Within PBEsol, PtPdSi (space group F-43m) (-1.5% biaxial strain in the (001) plane) is found to have a D_calc of 12.05 g cm⁻³, a mean distance to the closest neighbouring atom of 2.453 Å, a d_min(Pd–first shell) of 2.453 Å, a longest Pd–X distance (X = first-shell neighbor) of 2.453 Å and an ε_⊥ (normal to the (001) plane) of 3.030 %. Within PBE, LiNbSO (space group Pm) is found to have a D_calc of 3.813 g cm⁻³ and a mean distance to the closest neighbouring atom of 2.046 Å. Within PBE, ordered Sn0.5Ge0.5 (space group P6_3mc, #186) is found to have a D_calc of 5.305 g cm⁻³, a mean distance to the closest neighbouring atom of 2.686 Å, a lattice parameter a of 4.386 Å, a unit-cell parameter c of 7.191 Å and a shortest interatomic distance involving Sn of 2.686 Å. Within r²SCAN+rVV10, the lead cadmium selenide PbCdSe2 (space group P-6m2, #187) is found to have a D_calc of 5.741 g cm⁻³, a mean distance to the closest neighbouring atom of 2.695 Å, a lattice parameter a of 4.285 Å, a unit-cell parameter c of 17.37 Å and an average Cd-site bond length (3 nearest neighbors) of 2.549 Å.